r2SCAN+rVV10 run on slab model of the cubic HfO2 (100) surface (Fm-3m, free-standing, 6 cation layers), surface loading of 1 H2O for every 25 Å² of each face (remark: not checked against measurements; the film left that phase as it relaxed, and what it became depends on the search) finished: ECN of cation layer 1 from each surface, averaged over the two sides = 6.1, ECN of cation layer 2 from each surface, averaged over the two sides = 6.7, ECN of cation layer 3 from each surface, averaged over the two sides = 6.8
PBE0-D3(BJ)//ωB97X-D3(BJ) run on gas-phase reaction MoH2Cp2 + Si(CH3)(OSiH3)3 → MoH2(CH3)Cp + Si(OSiH3)3(cyclo[CHCHCHCHCH]), second reactant: a molecular model of a methyl; surface modeled: a low-k organosilicate (remark: not checked against measurements) finished: relative enthalpy ΔH of the singlet TS in step 2 of 2 at 298 K (separated reactants as zero) = 283.8 kJ/mol